Computed values

vdW-DF-cx predicts that Ca2Zn3 [P-3m1] has a N(E) within ~0.2 eV of EF of 0.577 states/eV per atom.

DFT-r2SCAN predicts that Mo4Se3 [R-3m] has a N(E) within ~0.2 eV of EF of 0.505 states/eV per atom.

vdW-DF2 gives Pd₃TeS₃Se₂ [#156] a N(E) within ~0.2 eV of EF of 0.443 states/eV per atom.

DFT-HSE06 gives HfNbV₂C₄ [#25] (on the lattice of HfNbTi2C4) a N(E) within ~0.2 eV of EF of 0.308 states/eV per atom.

vdW-DF-C09 predicts that MgLaCo₂P₂ [#164] has a N(E) within ~0.2 eV of EF of 0.617 states/eV per atom.

HSEsol gives Ru₅Ni [#187] (at 10 GPa) a N(E) within ~0.2 eV of EF of 0.638 states/eV per atom.

DFT-r2SCAN predicts that TiNbGaC [#164] has a N(E) within ~0.2 eV of EF of 0.320 states/eV per atom.

r2SCAN+D3(BJ) gives titanium monofluoride [#166] (+1% biaxial strain in the (0001) plane) (remark: doubtful: the average over energy may be far from the value at the Fermi level itself, and can even change the other way) a N(E) within ~0.2 eV of EF of 0.357 states/eV per atom and a ⟨vF⟩ of 1.345 10⁵ m/s.

DFT-PBEsol gives Mg₂Co₃Ga [#166] (-2% biaxial strain in the (0001) plane) a N(E) within ~0.2 eV of EF of 0.826 states/eV per atom, a spin polarization near EF of -46.99 %, a maximum site-projected spin moment of 1.294 μ_B, a strain energy of 9.352 meV/atom and a mean in-plane stress σ∥ (positive = tensile) of -5.966 GPa.

optB88-vdW gives MgLaRh4 [F-43m] a N(E) within ~0.2 eV of EF of 0.920 states/eV per atom.

DFT (LDA) gives SnGe [#187] (-1.5% uniaxial strain along [0001]) a N(E) within ~0.2 eV of EF of 0.036 states/eV per atom, a strain energy of 2.465 meV/atom and a uniaxial tensile stress (negative in compression) of -1.920 GPa.

DFT (LDA) gives Hf₂GeN [#194] a N(E) within ~0.2 eV of EF of 0.339 states/eV per atom.

MS0 predicts that WPt2SSe5 [P3m1] has a N(E) within ~0.2 eV of EF of 0.124 states/eV per atom.

r2SCAN+SOC predicts that LaInSi₂ [#164] (-1.5% biaxial strain in the (11-20) plane) has a N(E) within ~0.2 eV of EF of 0.276 states/eV per atom, a strain energy of 4.128 meV/atom and a mean in-plane stress σ∥ (positive = tensile) of -1.872 GPa.

DFT-r2SCAN gives D022 niobium trialuminide (-1.5% uniaxial strain along [100]) a N(E) within ~0.2 eV of EF of 0.143 states/eV per atom, a strain energy of 2.531 meV/atom and a uniaxial tensile stress (negative in compression) of -3.436 GPa.

DFT-PBEsol predicts that TaZnGe₂ [#129] has a N(E) within ~0.2 eV of EF of 0.452 states/eV per atom.

DFT (LDA) predicts that MnZnGa [P4/nmm] has a N(E) within ~0.2 eV of EF of 0.692 states/eV per atom, a spin polarization near EF of -33.90 % and a maximum site-projected spin moment of 2.418 μ_B.

SCAN+rVV10 predicts that Ti2NbAl5 [I4/mmm] has a N(E) within ~0.2 eV of EF of 0.554 states/eV per atom.

DFT-PBEsol gives Pt2Si3 [P63/mmc] a N(E) within ~0.2 eV of EF of 0.291 states/eV per atom.

rVV10 predicts that VSn2S2Se4 [P3m1] has a N(E) within ~0.2 eV of EF of 0.499 states/eV per atom, a spin polarization near EF of 72.99 % and a maximum site-projected spin moment of 1.393 μ_B.

LDA+SOC gives TiRh₂Ni [#123] a N(E) within ~0.2 eV of EF of 0.956 states/eV per atom.

optB88-vdW gives TaMo₆ [#166] (+2% biaxial strain in the (0001) plane) a N(E) within ~0.2 eV of EF of 0.552 states/eV per atom, a strain energy of 14.70 meV/atom and a mean in-plane stress σ∥ (positive = tensile) of 7.307 GPa.

r2SCAN-L gives HfTiAg₂ [#99] a N(E) within ~0.2 eV of EF of 0.591 states/eV per atom and a ⟨vF⟩ of 4.061 10⁵ m/s.

WC predicts that Y₄CS₃ [#139] has a N(E) within ~0.2 eV of EF of 0.305 states/eV per atom.

BEEF-vdW predicts that CaAu₂AgZn₂ [#164] (-2% biaxial strain in the (0001) plane) has a N(E) within ~0.2 eV of EF of 0.406 states/eV per atom, a strain energy of 6.081 meV/atom and a mean in-plane stress σ∥ (positive = tensile) of -2.466 GPa.

r2SCAN+D3(BJ) gives TaPt₂SSe₅ [#156] (at 3 GPa) a N(E) within ~0.2 eV of EF of 0.282 states/eV per atom.

MS-PBEl predicts that In4AsSb3 [R3m] has a N(E) within ~0.2 eV of EF of 0.040 states/eV per atom.

DFT-PBEsol gives HfAg [#11] (remark: doubtful: it relaxed to a cell whose proportions differ from the given one's by over 8%) a N(E) within ~0.2 eV of EF of 1.088 states/eV per atom, a ⟨vF⟩ of 2.344 10⁵ m/s, an arithmetic mean of the Voigt and Reuss shear moduli of 29.70 GPa, a modulus of elasticity (Hill average) of 82.41 GPa, an unscreened plasma energy averaged over polarisation directions of 3.601 eV and a ρ0λ averaged over transport directions of 12.18 10⁻¹⁶ Ω m².

DFT (LDA) gives Cu₃Sn [#194] (+1% biaxial strain in the (0001) plane) a N(E) within ~0.2 eV of EF of 0.278 states/eV per atom, a strain energy of 1.576 meV/atom and a mean in-plane stress σ∥ (positive = tensile) of 1.780 GPa.

rVV10 predicts that Ge2S3Te [P3m1] (on the lattice of Hf2S3Te) (remark: doubtful: this method may have relaxed the cell to another structure than the given one) has a N(E) within ~0.2 eV of EF of 0.554 states/eV per atom.

DFT (LDA) gives W₃Rh [#225] a N(E) within ~0.2 eV of EF of 1.472 states/eV per atom and a ⟨vF⟩ of 2.800 10⁵ m/s.

DFT-r2SCAN predicts that GaPd2Cu [Fm-3m] has a N(E) within ~0.2 eV of EF of 0.407 states/eV per atom and a ⟨vF⟩ of 7.529 10⁵ m/s.